DFT results

formula & symmetry & system & method & electron DP constant [eV] \\
\hline
Mg$_3$Te$_2$Se & #9 & - & strained cells' levels (r2SCAN, without spin-orbit coupling) & 3.3 \\
ordered CuGa$_{0.5}$Al$_{0.5}$SeS & #5 & - & strained cells' levels (r2SCAN, without spin-orbit coupling) & 6.3 \\
beta-NaFeO2-type CdGeN$_2$ & - & - & strained cells' levels (r2SCAN, without spin-orbit coupling) & 5.3 \\
CaPdP2O7 & Imma & - & strained cells' levels (r2SCAN, without spin-orbit coupling) & 3.2 \\
Bi3Mo2SbO12 & P1 & - & strained cells' levels (r2SCAN, without spin-orbit coupling) & 2.4 \\
Li2Sn2Se3 & R-3m & temperature: 600, bands: hse06, carriers: electrons, doping: 19 & strained cells' levels (r2SCAN, without spin-orbit coupling) & 3.7 \\
stishovite (SiO$_2$) & - & - & strained cells' levels (r2SCAN, without spin-orbit coupling) & 17.6 \\
Mg4TeSe3 & Pmn21 & temperature: 900, bands: hse06, carriers: electrons, doping: 19 & strained cells' levels (r2SCAN, without spin-orbit coupling) & 3.2 \\
AuAsS & #29 & - & strained cells' levels (r2SCAN, without spin-orbit coupling) & 2.2 \\
chalcopyrite CuGaS$_2$ & #122 & - & strained cells' levels (r2SCAN, without spin-orbit coupling) & 7.2 \\
ordered MgTe$_{0.75}$Se$_{0.25}$ & #115 & - & strained cells' levels (r2SCAN, without spin-orbit coupling) & 1.1 \\
ZnBeSe2 & I-42d & - & strained cells' levels (r2SCAN, without spin-orbit coupling) & 5.1 \\
chalcopyrite CdSiAs$_2$ & - & - & strained cells' levels (r2SCAN, without spin-orbit coupling) & 4.9 \\
Zn$_3$Mo$_2$O$_9$ & #11 & - & strained cells' levels (r2SCAN, without spin-orbit coupling) & 0.7 \\
Cu2MgBr4 & I-42m & - & strained cells' levels (r2SCAN, without spin-orbit coupling) & 2.3 \\
Li2WO4 & Fd-3m & temperature: 600, bands: hse06, carriers: electrons, doping: 19 & strained cells' levels (r2SCAN, without spin-orbit coupling) & 1.9 \\
pyrite-type MgSe$_2$ & - & - & strained cells' levels (r2SCAN, without spin-orbit coupling) & 0.3 \\
CaBi$_4$O$_9$ & #13 & - & strained cells' levels (r2SCAN, without spin-orbit coupling) & 2.4 \\
Ba$_3$Hf$_2$O$_7$ & #139 & - & strained cells' levels (r2SCAN, without spin-orbit coupling) & 2.5 \\
Zn4Se3S & I-42m & temperature: 300, bands: hse06, carriers: electrons, doping: 19 & strained cells' levels (r2SCAN, without spin-orbit coupling) & 6.6 \\
Sb$_2$AsS$_2$ & #12 & - & strained cells' levels (r2SCAN, without spin-orbit coupling) & 4.9 \\